DFT results

Q: What does r²SCAN+U+rVV10 give for Cl6 H1 Mo1 Tl1 in P1?
A: The average partial charge on thallium by Bader partitioning is 0.81 e, the average partial charge on molybdenum by Bader partitioning is 1.99 e, the average partial charge on hydrogen by Bader partitioning is 0.41 e and the average partial charge on chlorine by Bader partitioning is -0.53 e.

Q: What does r²SCAN give for Ag2 Mg2 Sr1 in I4/mmm?
A: The cell volume per atom is 24.9 Å^3/atom.